We ran r2SCAN on an O atom (bonded to 3 In and 1 Ga; 2.47 Å from the defect) at an O vacancy (charge 0; the missing O was bonded to 4 In; nearest metals In at 1.8 Å, In at 2.0 Å, In at 2.4 Å, In at 2.7 Å and In at 3.6 Å) in amorphous phase of In-Ga-Zn-O with 4:1:1 cation stoichiometry (remark: not checked against measurements; a learned potential made the glass; it may ionize in a larger cell; with the core hole its sign may differ) and found that its ΔEB(O 1s, initial state) with respect to the pristine-film O average is 0.44 eV and its defect-induced initial-state shift in the O 1s binding energy of the same atom is 0.27 eV.
When an O atom (neighbours Ga at 1.93 Å (which has 4 O), Zn at 1.95 Å (4 O), In at 2.14 Å (6 O); 2.53 Å from the defect) at an O vacancy holding one H (charge -1; as H on metal; the missing O was bonded to 1 In, 1 Ga and 1 Zn; nearest metals Zn at 1.5 Å, Ga at 1.8 Å, In at 2.0 Å, Ga at 2.7 Å and Zn at 3.5 Å) in amorphous phase of In-Ga-Zn-O with 2:1:1 cation stoichiometry is calculated with r2SCAN (remark: not checked against measurements; a learned potential made the glass; the structure isn't a minimum in HSE06; it may ionize in a larger cell; metals trap two of the electrons, and in HSE06 such forms are almost never as stable as charge +1; without the cell's charged background, about 0.2 eV higher per unit of positive charge; with the core hole its sign may differ), the ΔEB(O 1s, initial state) with respect to the pristine-film O average is -0.57 eV and the defect-induced initial-state shift in the O 1s binding energy of the same atom is -0.75 eV.
We ran r2SCAN on an O atom (bonded to 1 In and 3 Zn; 3.80 Å from the defect) at an O vacancy (charge 0; the missing O was bonded to 2 In and 1 Zn; nearest metals In at 2.0 Å, In at 2.1 Å, Zn at 2.6 Å, Zn at 2.8 Å and Zn at 3.4 Å) in amorphous indium-zinc oxide (1:3 In:Zn) (remark: not checked against measurements; a learned potential made the glass; it may ionize in a larger cell; with the core hole its sign may differ) and found that its ΔEB(O 1s, initial state) with respect to the pristine-film O average is 0.12 eV and its defect-induced initial-state shift in the O 1s binding energy of the same atom is -0.10 eV.
We ran r2SCAN on an O atom (bonded to 1 Ga and 2 Zn; 2.47 Å from the defect) at an O vacancy holding one H (charge -1; as H on metal; the missing O was bonded to 1 Ga and 3 Zn; nearest metals Zn at 1.7 Å, Ga at 1.9 Å, Zn at 1.9 Å, Zn at 2.0 Å and Zn at 3.5 Å) in amorphous gallium-zinc oxide (1:2 Ga:Zn) (remark: not checked against measurements; a learned potential made the glass; it may ionize in a larger cell; metals trap two of the electrons, and in HSE06 such forms are almost never as stable as charge +1; without the cell's charged background, about 0.2 eV higher per unit of positive charge; with the core hole its sign may differ) and found that its ΔEB(O 1s, initial state) with respect to the pristine-film O average is -0.10 eV and its defect-induced initial-state shift in the O 1s binding energy of the same atom is 0.16 eV.
We ran r2SCAN on an O atom (bonded to 3 Ga; 3.21 Å from the defect) at an O vacancy with one H 2.5 Å away (charge -1; as H on metal; the missing O was bonded to 2 In, 1 Ga and 1 Zn; the metals nearest to the vacant site are In at 1.8 Å, In at 1.9 Å, Ga at 2.3 Å, Zn at 2.5 Å and Zn at 3.7 Å) in amorphous phase of In-Ga-Zn-O with 1:3:2 cation stoichiometry (remark: not checked against measurements; a learned potential made the glass; metals trap two of the electrons, and in HSE06 such forms are almost never as stable as charge +1; without the cell's charged background, about 0.2 eV higher per unit of positive charge; with the core hole its sign may differ) and found that its ΔEB(O 1s, initial state) with respect to the pristine-film O average is 0.45 eV and its defect-induced initial-state shift in the O 1s binding energy of the same atom is 0.09 eV.
We ran r2SCAN on an O atom (neighbours Ga at 1.89 Å (which has 4 O), Ga at 1.93 Å (4 O), In at 2.30 Å (6 O), In at 2.32 Å (5 O)) in amorphous indium-gallium oxide (3:1 In:Ga) (quenched structure 6, no defects) (remark: not checked against measurements; a learned potential made the glass) and found that its ΔEB(O 1s, initial state) with respect to the pristine-film O average is 0.80 eV.
We ran r2SCAN on an O atom (bonded to 2 Ga and 1 Zn; 3.73 Å from the defect) at interstitial H (charge -1; as H on metal; nearest metals Zn at 1.6 Å, Zn at 1.7 Å, Zn at 2.8 Å, Zn at 2.8 Å and Ga at 2.9 Å) in amorphous phase of In-Ga-Zn-O with 1:3:6 cation stoichiometry (remark: not checked against measurements; a learned potential made the glass; usually not the lowest form at this charge; includes a lasting rearrangement of the glass; without the cell's charged background, about 0.2 eV higher per unit of positive charge; with the core hole its sign may differ) and found that its ΔEB(O 1s, initial state) with respect to the pristine-film O average is 0.30 eV and its defect-induced initial-state shift in the O 1s binding energy of the same atom is 0.00 eV.
We ran r2SCAN on an O atom (bonded to 1 Ga and 2 Zn; 2.95 Å from the defect) at an O vacancy holding two H (charge 0; as two H on metals; the missing O was bonded to 2 Ga and 1 Zn; nearest metals Ga at 1.7 Å, Ga at 2.9 Å, Ga at 3.1 Å, Zn at 3.6 Å and Ga at 3.7 Å) in amorphous gallium-zinc oxide (1:1 Ga:Zn) (remark: not checked against measurements; a learned potential made the glass; includes a lasting rearrangement of the glass; with the core hole its sign may differ) and found that its ΔEB(O 1s, initial state) with respect to the pristine-film O average is -0.50 eV and its defect-induced initial-state shift in the O 1s binding energy of the same atom is -0.08 eV.
When an O atom (neighbours In at 2.07 Å (which has 5 O), Zn at 2.08 Å (4 O), In at 2.12 Å (5 O); 2.0 Å from the defect) at an O vacancy with one H 3.5 Å away (charge -1; as H on metal; the missing O was bonded to 3 In and 1 Zn; the metals nearest to the vacant site are Zn at 1.5 Å, Zn at 1.7 Å, Zn at 1.8 Å, Zn at 2.4 Å and Zn at 3.2 Å) in amorphous InGaZnO4 is calculated with r2SCAN (remark: not checked against measurements; a learned potential made the glass; metals trap two of the electrons, and in HSE06 such forms are almost never as stable as charge +1; includes a lasting rearrangement of the glass; without the cell's charged background, about 0.2 eV higher per unit of positive charge; with the core hole its sign may differ), the ΔEB(O 1s, initial state) with respect to the pristine-film O average is -0.64 eV and the defect-induced initial-state shift in the O 1s binding energy of the same atom is -0.48 eV.
When an O atom (bonded to 2 In and 2 Zn; to 3 In and 2 Zn without the defect; 2.60 Å from the defect) at an O vacancy (charge 0; the missing O was bonded to 1 In, 1 Ga and 1 Zn; nearest metals Zn at 1.6 Å, Ga at 1.6 Å, In at 2.2 Å, Ga at 3.2 Å and Ga at 3.7 Å) in amorphous In-Ga-Zn oxide (In:Ga:Zn = 3:2:1) is calculated with r2SCAN (remark: not checked against measurements; a learned potential made the glass; with the core hole its sign may differ), the ΔEB(O 1s, initial state) with respect to the pristine-film O average is 0.11 eV and the defect-induced initial-state shift in the O 1s binding energy of the same atom is 0.21 eV.
We ran r2SCAN on an O atom (bonded to 2 In, 1 Ga and 1 Zn; 2.45 Å from the defect) at an O vacancy holding one H (charge -1; as H on metal; the missing O was bonded to 2 In, 1 Ga and 1 Zn; nearest metals In at 1.8 Å, In at 2.2 Å, Ga at 2.4 Å, Zn at 2.8 Å and Zn at 3.4 Å) in amorphous phase of In-Ga-Zn-O with 2:1:3 cation stoichiometry (remark: not checked against measurements; a learned potential made the glass; it may ionize in a larger cell; metals trap two of the electrons, and in HSE06 such forms are almost never as stable as charge +1; includes a lasting rearrangement of the glass; without the cell's charged background, about 0.2 eV higher per unit of positive charge; with the core hole its sign may differ) and found that its ΔEB(O 1s, initial state) with respect to the pristine-film O average is -0.27 eV and its defect-induced initial-state shift in the O 1s binding energy of the same atom is -0.24 eV.
When an O atom (bonded to 3 In; 2.78 Å from the defect) at interstitial H (charge +1; as a hydroxyl; nearest metals In at 2.5 Å, In at 2.6 Å, In at 2.7 Å, In at 2.8 Å and In at 2.9 Å) in In2O3 (amorphous) is calculated with r2SCAN (remark: not checked against measurements; a learned potential made the glass; without the cell's charged background, about 0.2 eV higher per unit of positive charge; with the core hole its sign may differ), the ΔEB(O 1s, initial state) with respect to the pristine-film O average is -0.56 eV and the defect-induced initial-state shift in the O 1s binding energy of the same atom is 0.03 eV.
When an O atom (bonded to 4 In; 2.66 Å from the defect) at an O vacancy with one H 2.5 Å away (charge -1; as H on metal; the missing O was bonded to 1 In and 3 Zn; the metals nearest to the vacant site are In at 1.6 Å, Zn at 1.8 Å, Zn at 1.8 Å, Zn at 2.1 Å and In at 3.4 Å) in amorphous In-Zn oxide (In:Zn = 1:2) is calculated with r2SCAN (remark: not checked against measurements; a learned potential made the glass; it may ionize in a larger cell; metals trap two of the electrons, and in HSE06 such forms are almost never as stable as charge +1; without the cell's charged background, about 0.2 eV higher per unit of positive charge; with the core hole its sign may differ), the ΔEB(O 1s, initial state) with respect to the pristine-film O average is -0.07 eV and the defect-induced initial-state shift in the O 1s binding energy of the same atom is -0.29 eV.
When an O atom (bonded to 3 Ga; to 2 Ga without the defect; 2.98 Å from the defect) at interstitial H (charge -1; as H on metal; nearest metals Ga at 1.6 Å, In at 2.5 Å, Ga at 2.7 Å, Ga at 2.8 Å and In at 3.5 Å) in amorphous In-Ga oxide (In:Ga = 1:2) is calculated with r2SCAN (remark: not checked against measurements; a learned potential made the glass; usually not the lowest form at this charge; includes a lasting rearrangement of the glass; without the cell's charged background, about 0.2 eV higher per unit of positive charge; with the core hole its sign may differ), the ΔEB(O 1s, initial state) with respect to the pristine-film O average is -0.37 eV and the defect-induced initial-state shift in the O 1s binding energy of the same atom is 0.10 eV.
When an O atom (bonded to 2 In and 1 Zn; 3.78 Å from the defect) at interstitial H (charge -1; as a hydroxyl; nearest metals Zn at 2.3 Å, Ga at 2.5 Å, In at 2.7 Å, In at 3.0 Å and Ga at 3.1 Å) in amorphous phase of In-Ga-Zn-O with 2:3:1 cation stoichiometry is calculated with r2SCAN (remark: not checked against measurements; a learned potential made the glass; it may ionize in a larger cell; metals trap two of the electrons, and in HSE06 such forms are almost never as stable as charge +1; includes a lasting rearrangement of the glass; without the cell's charged background, about 0.2 eV higher per unit of positive charge; with the core hole its sign may differ), the ΔEB(O 1s, initial state) with respect to the pristine-film O average is -0.71 eV and the defect-induced initial-state shift in the O 1s binding energy of the same atom is -0.43 eV.
When an O atom (bonded to 2 In, 1 Ga and 1 Zn; 2.83 Å from the defect) at interstitial H (charge -1; as a hydroxyl; nearest metals Ga at 2.3 Å, In at 2.6 Å, In at 2.8 Å, In at 2.8 Å and Ga at 3.0 Å) in amorphous phase of In-Ga-Zn-O with 3:1:2 cation stoichiometry is calculated with r2SCAN (remark: not checked against measurements; a learned potential made the glass; it may ionize in a larger cell; metals trap two of the electrons, and in HSE06 such forms are almost never as stable as charge +1; without the cell's charged background, about 0.2 eV higher per unit of positive charge; with the core hole its sign may differ), the ΔEB(O 1s, initial state) with respect to the pristine-film O average is 0.28 eV and the defect-induced initial-state shift in the O 1s binding energy of the same atom is 0.01 eV.
When an O atom (bonded to 1 In and 3 Ga; 3.14 Å from the defect) at an O vacancy (charge +2; the missing O was bonded to 1 In and 2 Ga; nearest metals Ga at 2.6 Å, In at 2.6 Å, Ga at 2.8 Å, Ga at 3.0 Å and Ga at 3.2 Å) in amorphous phase of In-Ga-Zn-O with 1:4:1 cation stoichiometry is calculated with r2SCAN (remark: not checked against measurements; a learned potential made the glass; without the cell's charged background, about 0.2 eV higher per unit of positive charge; with the core hole its sign may differ), the ΔEB(O 1s, initial state) with respect to the pristine-film O average is 0.17 eV and the defect-induced initial-state shift in the O 1s binding energy of the same atom is 0.19 eV.
When an O atom (bonded to 1 In, 1 Ga and 1 Zn; 1.65 Å from the defect) at interstitial H (charge +1; as a hydroxyl; nearest metals Ga at 2.4 Å, Ga at 2.4 Å, Zn at 2.6 Å, Zn at 2.7 Å and In at 2.8 Å) in amorphous phase of In-Ga-Zn-O with 1:2:1 cation stoichiometry is calculated with r2SCAN (remark: not checked against measurements; a learned potential made the glass; without the cell's charged background, about 0.2 eV higher per unit of positive charge; with the core hole its sign may differ), the ΔEB(O 1s, initial state) with respect to the pristine-film O average is 0.12 eV and the defect-induced initial-state shift in the O 1s binding energy of the same atom is 0.46 eV.
We ran r2SCAN on an O atom (bonded to 3 In and 1 Zn; to 2 In and 1 Zn without the defect; 2.75 Å from the defect) at an O vacancy with one H 3.7 Å away (charge +1; as H on metal; the missing O was bonded to 3 In and 1 Zn; the metals nearest to the vacant site are Zn at 1.6 Å, In at 2.1 Å, In at 2.6 Å, Zn at 3.0 Å and In at 3.0 Å) in amorphous phase of In-Ga-Zn-O with 5:1:3 cation stoichiometry (remark: not checked against measurements; a learned potential made the glass; without the cell's charged background, about 0.2 eV higher per unit of positive charge; with the core hole its sign may differ) and found that its ΔEB(O 1s, initial state) with respect to the pristine-film O average is 0.51 eV and its defect-induced initial-state shift in the O 1s binding energy of the same atom is 0.58 eV.
We ran r2SCAN on an O atom (bonded to 2 Ga and 1 Zn; 3.38 Å from the defect) at interstitial H (charge +1; as a hydroxyl; nearest metals Ga at 2.3 Å, Ga at 2.4 Å, Ga at 2.7 Å, Ga at 2.9 Å and Ga at 3.0 Å) in amorphous gallium-zinc oxide (5:1 Ga:Zn) (remark: not checked against measurements; a learned potential made the glass; without the cell's charged background, about 0.2 eV higher per unit of positive charge; with the core hole its sign may differ) and found that its ΔEB(O 1s, initial state) with respect to the pristine-film O average is -0.10 eV and its defect-induced initial-state shift in the O 1s binding energy of the same atom is 0.12 eV.
We ran r2SCAN on an O atom (bonded to 2 In and 1 Zn; 3.52 Å from the defect) at an O vacancy (charge +2; the missing O was bonded to 3 In and 1 Zn; nearest metals Zn at 1.3 Å, In at 2.3 Å, In at 2.4 Å, In at 2.9 Å and Zn at 3.2 Å) in amorphous indium-zinc oxide (5:1 In:Zn) (remark: not checked against measurements; a learned potential made the glass; includes a lasting rearrangement of the glass; without the cell's charged background, about 0.2 eV higher per unit of positive charge; with the core hole its sign may differ) and found that its ΔEB(O 1s, initial state) with respect to the pristine-film O average is -0.77 eV and its defect-induced initial-state shift in the O 1s binding energy of the same atom is -0.28 eV.
When an O atom (bonded to 4 In; 3.91 Å from the defect) at an O vacancy holding two H (charge +2; as one H on metal and a hydroxyl; the missing O was bonded to 2 In and 2 Zn; nearest metals Zn at 2.2 Å, In at 2.2 Å, Zn at 2.3 Å, In at 2.6 Å and In at 2.9 Å) in amorphous indium-zinc oxide (2:1 In:Zn) is calculated with r2SCAN (remark: not checked against measurements; a learned potential made the glass; includes a lasting rearrangement of the glass; without the cell's charged background, about 0.2 eV higher per unit of positive charge; with the core hole its sign may differ), the ΔEB(O 1s, initial state) with respect to the pristine-film O average is 0.58 eV and the defect-induced initial-state shift in the O 1s binding energy of the same atom is 0.05 eV.
When an O atom (bonded to 2 In and 1 Ga; 3.12 Å from the defect) at an O vacancy (charge 0; the missing O was bonded to 1 In and 2 Ga; nearest metals Ga at 1.5 Å, Ga at 1.7 Å, In at 2.3 Å, In at 3.5 Å and In at 3.6 Å) in amorphous In-Ga oxide (In:Ga = 1:1) is calculated with r2SCAN (remark: not checked against measurements; a learned potential made the glass; with the core hole its sign may differ), the ΔEB(O 1s, initial state) with respect to the pristine-film O average is 0.36 eV and the defect-induced initial-state shift in the O 1s binding energy of the same atom is 0.07 eV.
We ran r2SCAN on an O atom (bonded to 1 Ga and 3 Zn; 3.45 Å from the defect) at interstitial H (charge -1; as a hydroxyl; nearest metals Ga at 2.2 Å, Ga at 2.5 Å, Zn at 2.6 Å, Zn at 2.6 Å and Zn at 2.9 Å) in amorphous gallium-zinc oxide (1:5 Ga:Zn) (remark: not checked against measurements; a learned potential made the glass; it may ionize in a larger cell; metals trap two of the electrons, and in HSE06 such forms are almost never as stable as charge +1; without the cell's charged background, about 0.2 eV higher per unit of positive charge; with the core hole its sign may differ) and found that its ΔEB(O 1s, initial state) with respect to the pristine-film O average is 0.48 eV and its defect-induced initial-state shift in the O 1s binding energy of the same atom is 0.13 eV.